Relaxed structures from a DFT study of Cu on Ga's site next to S on As's site in GaAs (F-43m)

They can include metastable forms, forms that only their symmetry keeps from distorting, and reference structures, such as a clean host or a free molecule. Many lattices were held, and may come from another functional. Learned potentials proposed many of the starting structures, and made any amorphous part.

A supercell with the defect (107 As, 1 Cu, 107 Ga and 1 S atoms, charge -1), relaxed in r2SCAN:
216
Lattice="0 0 -17.0037 17.0042 0 0 0 -17.0043 0" pbc="T T T"
Ga 5.668 -11.337 -16.999
Ga 2.832 -8.507 -17.001
Ga 5.665 -5.665 -17
Ga 11.337 -5.668 -16.999
Ga 8.507 -2.832 -17.001
Ga 2.79 -14.191 -16.936
Ga 14.191 -2.79 -16.936
As 1.355 -15.669 -15.674
As 15.669 -1.355 -15.674
As 7.081 -15.587 -15.587
As 12.773 -15.592 -15.591
As 9.922 -12.756 -15.588
As 15.592 -12.772 -15.591
As 4.255 -12.748 -15.587
As 1.416 -9.923 -15.587
As 7.086 -9.917 -15.587
As 12.756 -9.922 -15.588
As 4.247 -7.082 -15.588
As 9.917 -7.087 -15.587
As 15.587 -7.081 -15.587
As 12.748 -4.255 -15.587
As 1.389 -4.213 -15.598
As 7.082 -4.247 -15.588
As 4.213 -1.389 -15.598
As 9.923 -1.416 -15.587
Ga 2.787 -16.935 -14.193
Ga 0.048 -14.22 -14.22
Ga 5.663 -14.167 -14.166
Ga 11.352 -14.183 -14.182
Ga 14.183 -11.352 -14.182
Ga 2.835 -11.342 -14.167
Ga 8.506 -11.339 -14.172
Ga 0.001 -8.503 -14.173
Ga 5.666 -8.501 -14.17
Ga 11.339 -8.506 -14.172
Ga 8.501 -5.666 -14.17
Ga 14.167 -5.663 -14.166
Ga 2.825 -5.643 -14.191
Ga 5.643 -2.825 -14.191
Ga 11.342 -2.834 -14.166
Ga 16.935 -2.787 -14.193
Ga 8.503 -0.001 -14.173
Ga 14.22 -0.048 -14.22
As 9.921 -15.588 -12.756
As 15.591 -15.591 -12.774
As 1.413 -12.761 -12.762
As 7.087 -12.753 -12.752
As 12.756 -12.756 -12.756
As 4.25 -9.917 -12.753
As 9.92 -9.92 -12.753
As 15.588 -9.921 -12.756
As 1.417 -7.074 -12.762
As 7.084 -7.084 -12.753
As 12.753 -7.087 -12.753
As 9.917 -4.25 -12.753
As 4.244 -4.244 -12.757
As 1.412 -1.412 -12.772
As 7.074 -1.417 -12.763
As 12.761 -1.413 -12.762
As 4.254 -15.587 -12.75
As 15.587 -4.254 -12.75
Ga 14.183 -14.183 -11.352
Ga -0.001 0.001 -11.354
Ga 5.667 -16.999 -11.337
Ga 2.834 -14.167 -11.342
Ga 8.505 -14.172 -11.338
Ga 0.005 -11.343 -11.342
Ga 5.668 -11.337 -11.336
Ga 11.341 -11.341 -11.34
Ga 2.832 -8.497 -11.341
Ga 8.503 -8.503 -11.337
Ga 14.172 -8.505 -11.338
Ga 5.664 -5.664 -11.341
Ga 11.337 -5.668 -11.336
Ga 16.998 -5.667 -11.337
Ga 2.818 -2.818 -11.35
Ga 8.497 -2.832 -11.342
Ga 14.167 -2.834 -11.342
Ga 11.343 -0.005 -11.342
As 1.415 -15.587 -9.924
As 7.086 -15.587 -9.917
As 12.756 -15.588 -9.922
As 4.25 -12.753 -9.918
As 9.92 -12.754 -9.92
As 15.588 -12.756 -9.922
As 1.417 -9.918 -9.919
As 7.085 -9.919 -9.919
As 12.754 -9.92 -9.92
As 4.249 -7.083 -9.92
As 9.919 -7.085 -9.919
As 15.587 -7.086 -9.918
As 12.753 -4.25 -9.918
As 1.416 -4.248 -9.923
As 7.083 -4.249 -9.92
As 4.248 -1.416 -9.923
As 9.918 -1.417 -9.919
As 15.587 -1.415 -9.924
Ga 2.832 -17.002 -8.507
Ga 8.501 -17.002 -8.501
Ga 0.001 -14.174 -8.503
Ga 5.666 -14.17 -8.501
Ga 11.339 -14.172 -8.504
Ga 2.832 -11.342 -8.497
Ga 8.503 -11.338 -8.502
Ga 14.172 -11.339 -8.504
Ga 5.666 -8.503 -8.503
Ga 11.338 -8.503 -8.502
Ga 17.002 -8.501 -8.501
Ga 2.83 -5.665 -8.505
Ga 8.503 -5.666 -8.503
Ga 14.17 -5.666 -8.501
Ga 5.665 -2.83 -8.505
Ga 11.342 -2.832 -8.497
Ga 17.002 -2.831 -8.507
Ga 14.174 -0.001 -8.503
As 4.247 -15.588 -7.082
As 9.918 -15.588 -7.086
As 15.587 -15.587 -7.082
As 1.417 -12.762 -7.075
As 7.084 -12.753 -7.084
As 12.753 -12.753 -7.087
As 4.25 -9.92 -7.083
As 9.919 -9.919 -7.085
As 15.587 -9.918 -7.086
As 1.417 -7.082 -7.082
As 7.085 -7.085 -7.085
As 12.753 -7.084 -7.084
As 4.252 -4.252 -7.087
As 9.92 -4.25 -7.083
As 15.588 -4.247 -7.082
As 1.415 -1.415 -7.087
As 7.082 -1.417 -7.082
As 12.762 -1.417 -7.075
Ga 5.665 -17.001 -5.665
Ga 11.338 -16.999 -5.666
Ga 8.502 -14.171 -5.666
Ga 14.168 -14.168 -5.661
Ga 5.664 -11.341 -5.664
Ga 11.337 -11.337 -5.667
Ga 16.999 -11.338 -5.666
Ga 2.83 -8.505 -5.665
Ga 8.503 -8.503 -5.666
Ga 14.171 -8.502 -5.666
Ga 5.668 -5.668 -5.668
Ga 11.341 -5.664 -5.664
Ga 17 -5.665 -5.665
Ga 2.834 -2.834 -5.677
Ga 8.505 -2.83 -5.665
Ga 0.001 -0.001 -5.662
Ga 2.827 -14.19 -5.644
Ga 14.19 -2.826 -5.644
As 12.75 -15.589 -4.254
As 15.589 -12.75 -4.254
As 4.252 -7.087 -4.252
As 7.087 -4.253 -4.252
As 1.39 -15.597 -4.216
As 7.082 -15.588 -4.247
As 4.245 -12.756 -4.246
As 9.918 -12.754 -4.25
As 1.417 -9.922 -4.249
As 7.084 -9.92 -4.25
As 12.754 -9.918 -4.25
As 9.92 -7.084 -4.25
As 15.588 -7.082 -4.247
As 1.427 -4.247 -4.248
As 12.756 -4.245 -4.246
As 4.247 -1.427 -4.248
As 9.922 -1.417 -4.249
As 15.597 -1.39 -4.216
Ga 8.508 -17.002 -2.831
Ga 14.193 -16.938 -2.786
Ga 5.644 -14.191 -2.826
Ga 11.344 -14.168 -2.833
Ga 16.938 -14.193 -2.786
Ga 2.82 -11.349 -2.819
Ga 8.498 -11.342 -2.832
Ga 14.168 -11.344 -2.833
Ga 5.666 -8.506 -2.83
Ga 11.342 -8.498 -2.832
Ga 17.002 -8.508 -2.831
Ga 2.835 -5.677 -2.834
Ga 8.506 -5.666 -2.83
Ga 14.191 -5.644 -2.826
Ga 0.02 -2.827 -2.828
Ga 5.677 -2.835 -2.834
Ga 11.349 -2.82 -2.819
Ga 2.827 -0.021 -2.828
As 15.672 -15.672 -1.354
As 4.214 -15.597 -1.391
As 9.923 -15.588 -1.416
As 1.414 -12.77 -1.413
As 7.075 -12.763 -1.417
As 12.763 -12.763 -1.411
As 4.249 -9.922 -1.417
As 9.919 -9.919 -1.417
As 15.588 -9.923 -1.416
As 1.416 -7.087 -1.416
As 7.082 -7.082 -1.418
As 12.763 -7.075 -1.417
As 4.248 -4.248 -1.427
As 9.922 -4.249 -1.417
As 15.597 -4.214 -1.391
S 1.442 -1.443 -1.444
As 7.087 -1.416 -1.416
As 12.77 -1.414 -1.413
Cu 0.086 -0.087 -0.088
Ga 8.503 -14.174 -0.001
Ga 14.221 -14.221 -0.045
Ga 0 -11.354 0.001
Ga 11.344 -11.344 -0.005
Ga 8.502 -8.502 0.001
Ga 14.174 -8.503 -0.001
Ga 0.001 -5.662 -0.001
Ga 2.826 -2.826 -0.022
Ga 5.662 -0.001 -0.002
Ga 11.354 0 0.001
